Calculated properties

Q: What does DFT (PBE) give for MnTe3Zn2 [Cm] (-0.8% uniaxial strain along [100])?
A: The volume per atom is 29.9 Å3/atom.

Task: estimate the DFT (PBEsol) result for rock-salt titanium(III) nitride.
Answer: mean density of states in a window of roughly ±0.2 eV centred on E_F 0.401 states/eV per atom and mean carrier speed at the Fermi energy 7.355 10⁵ m/s